At the GGA-PBE level, Cr6CoCu (space group No. 187) (keeping the V6CoCu lattice) shows a mean distance to the nearest neighbour of 2.491 Å and a mean distance from the Cr site to its 12 nearest neighbours of 2.635 Å.
At the PBE+D3(BJ) level, Hg4GaVO8 (space group F222) (+5.4% shear strain between [001] and [010]) shows a mean distance to the nearest neighbour of 1.887 Å, a shortest distance from O to its first shell of neighbours of 1.720 Å and a longest distance from O to its first shell of neighbours of 2.075 Å.
According to r²SCAN, ordered YSc1.5AlIn0.5N4 (space group No. 25) (+1.8% [100]/[010] shear strain) has a mean distance to the nearest neighbour of 2.190 Å, a shortest distance from Y to its first shell of neighbours of 2.281 Å and a longest distance from Y to its first shell of neighbours of 2.480 Å.
According to r²SCAN, Zn2CdPb (space group No. 216) (remark: doubtful) has a mean distance to the nearest neighbour of 3.042 Å.